Calculated properties

Calculations on BSF (#164) with optB86b-vdW yield a calculated electronic band gap of 3.67 eV. With DD-r²SCANH with spin-orbit coupling, we obtain for RuTeSe (#198) a calculated electronic band gap of 0.86 eV. Calculations on ErCa₃LiO₅ (#4) with HSE06 (remark: 4f levels left out) yield a calculated electronic band gap of 5.52 eV. With PBE0, we obtain for ThAl₂CaO₆ (#31) a calculated electronic band gap of 7.76 eV. With HSE06, we obtain for Bi₃TeO₉B (#173) a calculated electronic band gap of 4.03 eV. With HSE06+D3, we obtain for Cu₂O (#224) a calculated electronic band gap of 2.07 eV. Experimentally, it has a band gap of 2.1 eV (direct). With HSE06, we obtain for Be₂Y₂CaP₄ON₁₀ (#100) a calculated electronic band gap of 4.54 eV. With HSE06, we obtain for La₂Te₃O₁₂ (#14) a calculated electronic band gap of 3.38 eV. Calculations on BaCa4Cu2N4 (P4/ncc) with HSE06 yield a calculated electronic band gap of 1.20 eV. With HSE06, we obtain for TiZn₂O₄ (#91) a calculated electronic band gap of 4.16 eV. As measured, TiZn2O4 (cubic inverse spinel, Fd-3m) has an optical gap of 3.44 eV (direct Tauc plot, phase assigned within multiphase powder, diffuse reflectance Tauc plot). Calculations on Ru₂Si₂O₉ (#8) with HSE06 yield a calculated electronic band gap of 2.11 eV. Calculations on Lu₂Sc₂O₆H₂Se (#166) with DD-RSH-CAM with spin-orbit coupling yield a calculated electronic band gap of 2.90 eV. With HSE06, we obtain for half-Heusler SnPtTh a calculated electronic band gap of 1.06 eV. With HSE06, we obtain for Hg₇ReP₁₆ (#38) a calculated electronic band gap of 0.00 eV. Calculations on AlBeAsTe (#29) with an optimally tuned hybrid with spin-orbit coupling yield a calculated electronic band gap of 2.61 eV. Calculations on Ge₄V₄Re₂O₂₅ (#2) with HSE06 yield a calculated electronic band gap of 5.12 eV. With HSE06, we obtain for BiVO4 (Pbcn) a calculated electronic band gap of 3.73 eV. Calculations on Fe6SiSb3 (P63/m) with r2SCAN yield a calculated electronic band gap of 0.00 eV. With r²SCAN+rVV10, we obtain for Tl2ReTc3O16 (P-1) a calculated electronic band gap of 2.21 eV. With HSE06, we obtain for CaGdLuO4 (Imma) a calculated electronic band gap of 5.31 eV. With HSE06, we obtain for TlLa8Ga3N12 (P-1) a calculated electronic band gap of 2.67 eV. With r²SCANh, we obtain for Ba₂₄N₈BrF₂₃ (#1) a calculated electronic band gap of 2.12 eV. Calculations on CsCdAs (P63/mmc) with HSE06 yield a calculated electronic band gap of 0.47 eV. With HSE06, we obtain for ZnSbO3F (Cm) a calculated electronic band gap of 3.04 eV. Calculations on Rh2AlGe2 (P-3m1) with r2SCAN yield a calculated electronic band gap of 0.00 eV. With r²SCAN+U, we obtain for Cu2Mn2Mo3O12 (P212121) a calculated electronic band gap of 0.95 eV. With DD-r²SCANH with spin-orbit coupling, we obtain for Hf₃Ca₂O₈ (#12) a calculated electronic band gap of 7.21 eV. With r2SCAN, we obtain for Cd₁₅Na₂Si₈O₃₂ (#2) a calculated electronic band gap of 2.14 eV. Calculations on Ta₄TiAlLa₄TlO₂₀ (#2) with r2SCAN yield a calculated electronic band gap of 2.84 eV. Calculations on In₂Y₃CsSe₆ (#2) with HSE06 yield a calculated electronic band gap of 2.12 eV. With HSE06, we obtain for monoclinic TaLaO₄ a calculated electronic band gap of 5.06 eV. With HSE06, we obtain for TiRh₂Zn₃O₈ (#12) a calculated electronic band gap of 2.90 eV.